DFT results

amorphous SiO2 with 4.1 OH per nm², reaction O-H* + WF6 → O-WF5* + HF (first ligand exchange), 1.45 nm² cell / HSE06-D3(BJ)//r²SCAN+rVV10 (remark: not checked against measurements; one patch of a glass that a learned potential made) / reactant adsorption energy (negative if bound) -0.65 eV / ΔE_rxn (separated reactants → separated products) 0.04 eV / reaction energy at the best site found, after byproduct desorption and relative to the separated reactants -0.41 eV / reaction energy ΔEr before product desorption, referenced to the separated reactants -0.41 eV / desorption energy E_des of the gaseous product 0.46 eV
H-terminated Si(100)-(2×1) (one H per dimer atom), etch step (*Si)2(*SiH)Si(CH3) + HF(g) → (*Si)2SiF(CH3) + *SiH2 (HF breaking the Si-Si dimer bond), 1.18 nm² cell / HSE06-D3(BJ)//r²SCAN+rVV10 with a ωB97M-V cluster correction (remark: not checked against measurements) / reactant adsorption energy (negative if bound) -0.15 eV / ΔE_rxn from isolated reactants to product -1.27 eV